Computed values

SOGGA predicts that monoclinic Li$_{2}$Ga$_{2}$SiS$_{6}$ [No. 9] has a directionally averaged hole effective mass (harmonic mean) of 0.926 mₑ. rVV10 predicts that triclinic C$_{54}$H$_{58}$Ge$_{2}$ [No. 2] (remark: doubtful) has an electron band mass of 1.56 mₑ. HSE06 gives SbGa3S4Te2 [Cm] a calculated electronic band gap of 1.35 eV. PET-OMAD-S (machine-learned potential) predicts that V3Pt4 [I4/mmm] has a ΔH$_{f}$ of -0.43 eV atom⁻¹. HSE06 gives orthorhombic TiVCr$_{2}$N$_{4}$ [No. 25] (remark: doubtful) a net magnetization of 0.38 μB per atom. rev-vdW-DF2 predicts that BaSrBi4O8 [Cm] has an atomic volume of 18.8 Å³ per atom. r2SCAN gives rhombohedral MgScAu$_{4}$Zn$_{2}$ [No. 166] (ordered, space group R-3m, 100% unlike pairs) a DOS near E$_{F}$ (about ±0.4 eV) of 0.341 states/eV per atom. r2SCAN predicts that hexagonal SbCl$_{5}$ [No. 194] has a calculated direct band gap of 2.269 eV. mBEEF predicts that tetragonal V$_{4}$CrCo$_{3}$ [No. 123] has a calculated electronic band gap of 0.00 eV. LDA gives NiPdSi2 [P4mm] a ΔH$_{f}$ of -0.53 eV atom⁻¹. optB88-vdW predicts that tetragonal Sr$_{2}$ZnBN$_{3}$ [No. 123] has a calculated electronic band gap of 0.00 eV. r2SCAN predicts that tetragonal Au$_{2}$GaAsSe$_{4}$ [No. 82] (in the unit cell of Ag$_{2}$GaAsSe$_{4}$) has a strong optical absorption onset E$_{onset}$ at 10 μm⁻¹ of 1.197 eV, an optical reflectance for 589 nm light of 40.73 %, a refractive index at 589 nm of 2.858, a 589 nm extinction coefficient of 2.098, a refractive index at 193 nm of 2.026 and a 193 nm extinction coefficient of 1.785. r2SCAN predicts that Sc3TaCo4 [P4/mmm] (+1% biaxial strain in the (001) plane) has a DOS near E$_{F}$ (about ±0.2 eV) of 0.895 states/eV per atom, a strain energy E$_{s}$ of 1.952 meV/atom and an average in-plane stress (σ$_{xx}$ + σ$_{yy}$)/2 (tensile > 0) of 2.237 GPa. r2SCAN-L gives monoclinic SrSe$_{2}$ [No. 15] an atomic volume of 29.3 Å³ per atom. LDA predicts that orthorhombic CClN [No. 44] has a directionally averaged hole effective mass (harmonic mean) of 1.335 mₑ. PET-MAD-S 1.6 (machine-learned potential) gives rhombohedral Cs$_{4}$CdSc$_{2}$Cl$_{12}$ [No. 166] an atomic volume of 29.9 Å³ per atom. r2SCAN predicts that trigonal InAl$_{5}$AsSb$_{5}$ [No. 156] (remark: doubtful: the gap is so narrow that the bands may be inverted) has an electron band mass of 0.11 mₑ. LDA gives monoclinic ordered Bi$_{2}$Te$_{1.5}$S$_{1.5}$ [No. 8] an electron band mass of 0.22 mₑ. r2SCAN gives trigonal SrPbTeO$_{6}$ [No. 149] an electron band mass of 0.44 mₑ. PBEsol predicts that tetragonal Ti$_{3}$Co$_{4}$ [No. 139] (remark: doubtful: two programs disagree under PBEsol) has a degree of spin polarisation around E$_{F}$ of -46.17 %. vdW-DF3-opt2 predicts that monoclinic C$_{6}$H$_{2}$F$_{4}$ [No. 14] has a calculated direct band gap of 4.061 eV. PBEsol gives rhombohedral TiNb$_{2}$Ru$_{4}$Al [No. 166] ((0001) biaxial strain, ε = +1%) a DOS near E$_{F}$ (about ±0.2 eV) of 0.438 states/eV per atom, a strain energy E$_{s}$ of 3.736 meV/atom and an average in-plane stress (σ$_{xx}$ + σ$_{yy}$)/2 (tensile > 0) of 3.913 GPa. HSE06 gives Li2InGaSe2Te2 [P1] an atomic volume of 28.0 Å³ per atom. HSE06 gives rhombohedral RuZrWN$_{2}$ [No. 160] a calculated electronic band gap of 0.00 eV.